Computed values

Crystal  Method  Remark  Result
BiAl0.75Sc0.25O3/AgSbO3 on AgSbO3(001)  a dielectric-dependent hybrid + spin-orbit coupling  -  ΔEv (first layer relative to the second layer) 0.172 eV; calculated Eg(first layer) 2.888 eV; calculated Eg(second layer) 1.001 eV
film of WC-type ZrTe (10-11) on cubic CdSe (110)  r2SCAN+rVV10  this method failed a lab check: work of separation  work of separation per unit area 1.48 J m-2
amorphous SiO2/largely crystalline HfO2 with an oxide layer of 50% Ge and 50% In  r2SCAN with HSE06's opening  a learned potential made the glass  calculated Eg(slab) 4.204 eV
a-ZrO2 covered by largely disordered HfRu  r2SCAN with HSE06 band edges  a learned potential made the glass; doubtful  hole Schottky barrier 4.139 eV